the gas-phase dissociative electron attachment e⁻ + IrBr2 → IrBr + Br⁻ / CCSD(T)//ωB97X-D3(BJ) (remark: not checked against measurements) / thermochemical threshold at 0 K: 0.15 eV
gas-phase ion-pair formation e⁻ + HfF4(OMe2) → HfF3(OMe2)⁺ + F⁻ + e⁻ / ωB97M-V//ωB97X-D3(BJ) (remark: not checked against measurements) / thermochemical threshold at 0 K: 9.28 eV
electron-impact ion-pair formation from gas-phase LaBr2(NH2) yielding LaBr2⁺ and NH2⁻ / CCSD(T)//ωB97X-D3(BJ) (remark: not checked against measurements) / thermochemical threshold at 0 K: 9.51 eV
the gas-phase dissociative electron attachment e⁻ + TaCl5(NHMe2) → TaCl4(NHMe2)⁻ + Cl / PBE0-D3(BJ)//ωB97X-D3(BJ) (remark: not checked against measurements) / thermochemical threshold at 0 K: 2.23 eV
process BCl2I(g) + e⁻ → BClI(g) + Cl⁺(g) + 2e⁻ / B2GP-PLYP-D3(BJ)//ωB97X-D3(BJ) (remark: not checked against measurements) / thermochemical threshold at 0 K: 17.83 eV
gas-phase dissociative ionization e⁻ + ZnMe(dmp) → Zn(dmp) + CH3⁺ + 2 e⁻, dmp: 3-dimethylaminopropyl / PBE0-D3(BJ)//ωB97X-D3(BJ) (remark: not checked against measurements) / thermochemical threshold at 0 K: 13.06 eV
gas-phase ion-pair formation e⁻ + TiCpMe2 → TiCpMe⁺ + CH3⁻ + e⁻ / CCSD(T)//ωB97X-D3(BJ) (remark: not checked against measurements) / thermochemical threshold at 0 K: 8.81 eV
the gas-phase dissociative electron attachment e⁻ + CF3CH=CHF → CF3 + CHF=CH⁻, parent molecule: (E)-1,3,3,3-tetrafluoropropene / CCSD(T)//ωB97X-D3(BJ) (remark: not checked against measurements) / thermochemical threshold at 0 K: 3.23 eV
gas-phase CO⁺ formation via e⁻ + FeBr(CO)2 → FeBr(CO) + CO⁺ + 2e⁻ / ωB97M-V//ωB97X-D3(BJ) (remark: not checked against measurements; a ground state's spin is unsure) / thermochemical threshold at 0 K: 14.97 eV
reaction SnCl3(NH2)(g) + e⁻ → SnCl2(NH2)⁺(g) + Cl(g) + 2e⁻ / r2SCAN-D4//ωB97X-D3(BJ) (remark: not checked against measurements) / thermochemical threshold at 0 K: 11.63 eV
loss of O⁻ from SnOF on gas-phase electron attachment to leave neutral SnF / r2SCAN-D4//ωB97X-D3(BJ) (remark: not checked against measurements) / thermochemical threshold at 0 K: 2.13 eV
gas-phase dissociative electron attachment e⁻ + SnCl2(OMe2) → SnCl(OMe2) + Cl⁻ / PBE0-D3(BJ)//ωB97X-D3(BJ) (remark: not checked against measurements) / thermochemical threshold at 0 K: 0.57 eV
fragmentation of an isolated AlH(NH2)2 molecule into AlH(NH2)⁻ and NH2 upon electron attachment / PBE0-D3(BJ)//ωB97X-D3(BJ) (remark: not checked against measurements) / thermochemical threshold at 0 K: 3.52 eV
loss of Cl⁻ from HfH2Cl on gas-phase electron attachment to leave neutral HfH2 / ωB97M-V//ωB97X-D3(BJ) (remark: not checked against measurements; spin-contaminated) / thermochemical threshold at 0 K: 1.81 eV
loss of Br⁻ from BBr2I on gas-phase electron attachment to leave neutral BBrI / r2SCAN-D4//ωB97X-D3(BJ) (remark: not checked against measurements) / thermochemical threshold at 0 K: 0.76 eV
process SbFBr(g) + e⁻ → SbF(g) + Br⁺(g) + 2e⁻ / ωB97M-V//ωB97X-D3(BJ) (remark: not checked against measurements) / thermochemical threshold at 0 K: 14.43 eV
process FeOCl(g) + e⁻ → FeCl(g) + O⁺(g) + 2e⁻ / r2SCAN-D4//ωB97X-D3(BJ) (remark: not checked against measurements; a ground state's spin is unsure) / thermochemical threshold at 0 K: 18.77 eV
gas-phase dissociative ionization e⁻ + Ru(Me-amd)(CO) → Ru(Me-amd)⁺ + CO + 2 e⁻, Me-amd: N,N'-dimethylacetamidinato / ωB97M-V//ωB97X-D3(BJ) (remark: not checked against measurements; far from the other functionals) / thermochemical threshold at 0 K: 8.10 eV
the gas-phase ion-pair formation e⁻ + AlH2(AsH3) → AlH(AsH3)⁺ + H⁻ + e⁻ / CCSD(T)//ωB97X-D3(BJ) (remark: not checked against measurements) / thermochemical threshold at 0 K: 8.65 eV
the gas-phase dissociative ionization e⁻ + GeMe3(CH2tBu) → GeMe3 + CH2tBu⁺ (rearranged) + 2 e⁻ / ωB97M-V//ωB97X-D3(BJ) (remark: not checked against measurements) / thermochemical threshold at 0 K: 9.69 eV
gas-phase dissociative electron attachment e⁻ + AsMe2(SMe) → AsMe2 + SMe⁻ / CCSD(T)//ωB97X-D3(BJ) (remark: not checked against measurements) / thermochemical threshold at 0 K: 0.81 eV
the gas-phase dissociative ionization e⁻ + SeHEt → SeH⁺ + C2H5 + 2 e⁻ / PBE0-D3(BJ)//ωB97X-D3(BJ) (remark: not checked against measurements) / thermochemical threshold at 0 K: 12.36 eV
the gas-phase dissociative electron attachment e⁻ + MgCl(SH) → MgCl + SH⁻ / r2SCAN-D4//ωB97X-D3(BJ) (remark: not checked against measurements) / thermochemical threshold at 0 K: 1.21 eV
process NbOF2(g) + e⁻ → NbOF(g) + F⁺(g) + 2e⁻ / ωB97M-V//ωB97X-D3(BJ) (remark: not checked against measurements) / thermochemical threshold at 0 K: 23.79 eV